ScGdBr6 (No. 5), at 300 kelvin | r²SCAN+rVV10 | median speed (heat carriers along the best direction) 1.0 km/s | median lifetime (heat carriers along the best direction) 9.2 ps
Ga2TeSeS (No. 9), at 300 kelvin | r²SCAN+rVV10 | lattice thermal conductivity within one 100 nm grain (a) 2.5 W/(m K) | lattice thermal conductivity within one 100 nm grain (b) 2.0 W/(m K) | lattice thermal conductivity within one 100 nm grain (c) 3.3 W/(m K)
WZr3N6 (No. 36), hole-type charge carriers | r²SCAN + SOC | Seebeck coefficient at 300 K (doping 1e+18 per cm³) 654 μV/K | Seebeck coefficient at 300 K (doping 1e+19 per cm³) 456 μV/K | Seebeck coefficient at 300 K (doping 1e+20 per cm³) 262 μV/K | Seebeck coefficient at 300 K (doping 1e+21 per cm³) 87 μV/K
AlGaZnSe4 (No. 82) | r²SCAN | mean on site force constant (Zn) 99 N/m | mean on site force constant (Ga) 153 N/m | mean on site force constant (Al) 167 N/m | mean on site force constant (Se) 135 N/m
CoGa2S4 (I-42m) | r²SCAN | vibrational free energy (50 K) 43 meV/atom | vibrational free energy (100 K) 40 meV/atom | vibrational free energy (200 K) 26 meV/atom | vibrational free energy (298 K) 2 meV/atom | vibrational free energy (600 K) -112 meV/atom | vibrational free energy (1000 K) -321 meV/atom
GaLaBa2S5 (No. 2) | r²SCAN and r²SCAN+rVV10 | electronic permittivity 4.94 | ionic permittivity 7.15 | refractive index 2.22 | birefringence 0.074 | reflectance below the gap 0.144 | electronic polarisability 33.5 Å³ per formula unit
ordered Hg0.5Zn0.5Te (No. 31) | r²SCAN + SOC (remark: The undoped crystal's own electrons and holes change the coefficient by 10 μV/K or more up to 10¹⁸ per cm³ at 600 K and up to 10¹⁹ at 900 K, and the second set's often at heavier doping and lower temperature too. Those values, of which some even have their sign reversed, hang on the gap, and on giving electrons and holes the same relaxation time. r2SCAN usually makes a gap too narrow. HSE06 gives these bands a gap of 0.72 eV) | undoped Seebeck coefficient (a, 300 K) -208 μV/K | undoped Seebeck coefficient (a, 600 K) -158 μV/K | undoped Seebeck coefficient (a, 900 K) -122 μV/K | undoped Seebeck coefficient (b, 300 K) -482 μV/K | undoped Seebeck coefficient (b, 600 K) -270 μV/K | undoped Seebeck coefficient (b, 900 K) -199 μV/K
RbZnH2Se2O6Br (No. 13) | r²SCAN | mean on site force constant (Rb) 33 N/m | mean on site force constant (Zn) 132 N/m | mean on site force constant (H) 221 N/m | mean on site force constant (Se) 549 N/m | mean on site force constant (Br) 50 N/m | mean on site force constant (O) 277 N/m